Calculated properties

According to r2SCAN+rVV10, PdAl2F8 (space group C2/m, #12) (remark: doubtful) has a mean electron mass of 8.18 electron masses.
At the DFT-HSE06 level, Au2CdSiSe2Te2 (space group Fmm2, #42) shows a computed smallest direct gap of 0.325 eV.
According to WC, Sc5Ag4Sn (space group P4/mmm, #123) (remark: doubtful: the average over energy may be far from the value at the Fermi level itself, and can even change the other way) has a density of states within about 0.2 eV of the Fermi level of 0.924 states/eV per atom.
According to DFT-r2SCAN, K3TaSeTe3 (space group Cm) (Cm order with 44% unlike pairs) has a volume of 38 Å³ per atom.